Within r²SCAN, N on O's site near the interface of amorphous Al2O3 on ZnO(11-20) (d_int = 2.3 Å (in ZnO, from interface #1)) (remark: one site in one model; the same calculation in HSE06 missed its lab check) is found to have a transition level above valence band of ZnO (+2/0) of 0.26 eV and a transition level above valence band of ZnO (0/-1) of 0.77 eV.